Computed values

When In on Al's site near the interface of amorphous Al2O3 on amorphous InGa3Zn2O8 (2.3 Å into the amorphous Al2O3 from interface 2, at a site bonded to 4 O) is calculated with HSE06 (remark: one site in one model; a metastable level; involves a charge at which the stack's own anions bond to each other; this method missed its lab check), the thermodynamic transition level ε(+2/+1) relative to the valence band maximum of amorphous InGa3Zn2O8 is 1.40 eV, the E_CBM(a-InGa3Zn2O8) − ε(+2/+1) is 1.46 eV, the thermodynamic transition level ε(+2/+1) relative to the valence band maximum of amorphous Al2O3 is 1.06 eV and the E_CBM(a-Al2O3) − ε(+2/+1) is 4.38 eV.